Calculated properties

[r²SCAN+U] Sr3Ni4O12 (P-6m2) (remark: the magnetic order is undecided): total magnetic moment per atom = 0.1 μB per atom
[DFT (r2SCAN)] K3NdIr2O9 (P-3m1) (remark: 4f moments left out): total magnetic moment per atom = 0.0 μB per atom
[DFT (r2SCAN)] KBaPt3Au (R3m): total magnetic moment per atom = 0.0 μB per atom
[DFT (r2SCAN)] La2O3 (Pnma): total magnetic moment per atom = 0.0 μB per atom
[r²SCAN+rVV10] Rb2MnCl4 (I4/mmm): total magnetic moment per atom = 0.0 μB per atom
[DFT (PBE)] NaMnVO4 (Cmcm): total magnetic moment per atom = 0.0 μB per atom
[hybrid DFT (HSE06)] LiF (Cmc21): total magnetic moment per atom = 0.0 μB per atom
[HSEsol] BaS (P63/mmc): total magnetic moment per atom = 0.0 μB per atom
[r²SCAN+U] Cs2CrTiCl6 (C2/m) (remark: the magnetic order is undecided): total magnetic moment per atom = 0.0 μB per atom
[DFT (r2SCAN)] Ca3Rh4Si4 (I-43m): total magnetic moment per atom = 0.0 μB per atom
[DFT (r2SCAN)] KAuO2 (Cmcm): total magnetic moment per atom = 0.0 μB per atom
[hybrid DFT (HSE06)] CrS (C2/c): total magnetic moment per atom = 0.0 μB per atom
[DFT (PBE)] LaYbO2 (R-3m): total magnetic moment per atom = 0.0 μB per atom
[DFT (PBE)] YNiSnH (Pnma): total magnetic moment per atom = 0.0 μB per atom
[r²SCAN+U+rVV10] CsMoCl3 (C2/c): total magnetic moment per atom = 0.0 μB per atom
[hybrid DFT (HSE06)] Sr3MgPbSn (Pmc21): total magnetic moment per atom = 0.0 μB per atom
[DFT (r2SCAN)] YMn6GaGe5 (P-6m2): total magnetic moment per atom = 0.0 μB per atom
[r²SCAN+rVV10] T′-Nd2CuO4 (I4/mmm) (remark: 4f moments left out): total magnetic moment per atom = 0.0 μB per atom
[DFT (r2SCAN)] Ti3Co3SiB2 (P-62m): total magnetic moment per atom = 0.0 μB per atom
[DFT (r2SCAN)] K2ZnGe3 (P6/mmm): total magnetic moment per atom = 0.0 μB per atom
[r²SCAN+U] Ac2AlTiO6 (R-3) (remark: the magnetic order is undecided): total magnetic moment per atom = 0.1 μB per atom
[DFT (PBE)] Bi2O2Se (I4/mmm): total magnetic moment per atom = 0.0 μB per atom
[DFT (r2SCAN)] BaGa2H (P3m1): total magnetic moment per atom = 0.0 μB per atom
[r²SCAN+rVV10] MoSeI (F-43m): total magnetic moment per atom = 0.0 μB per atom